- TbPt2Cu3 (P6/mmm), (11-20) surface: r2SCAN work function 4.19 eV
- Zr5Si3N(10-12) surface (P63/mcm): r2SCAN work function 3.12 eV
- Mn3Sn2Ge(30-31) surface (P6/mmm): r2SCAN work function 4.39 eV
- Fe4CoGe(001) surface (P4/mmm): r2SCAN work function 4.91 eV
- ThCr2Si2-type SmCo2P2(103) surface: r2SCAN work function 3.77 eV
- La4Bi3Se(10-1) surface (P2/c): r2SCAN+rVV10 work function 3.29 eV
- α-Zr(11-22) surface: r2SCAN work function 3.54 eV; vs expt.: Zr (P63/mmc): work function 4.09 eV
- CaGe (Cmcm), (010) surface: r2SCAN+rVV10 work function 2.09 eV
- Hf2IrN2(110) surface (I4/mmm): r2SCAN work function 3.46 eV
- Y2Hf2N3 (C2/m), (001) surface: r2SCAN work function 3.75 eV
- Rh2TaGa(101) surface (I4/mmm): r2SCAN work function 4.71 eV
- HfGaGe (Cmcm), (151) surface: r2SCAN work function 3.97 eV
- BaAg2Zn3(11-20) surface (P6/mmm): r2SCAN work function 3.25 eV
- Nd2Co2In (P4/mbm), (100) surface: r2SCAN work function 2.83 eV
- Ni3PdSi4 (P21/m), (012) surface, no spin: r2SCAN work function 4.78 eV
- Sr3MgSi8(10-10) surface (R32): r2SCAN work function 3.62 eV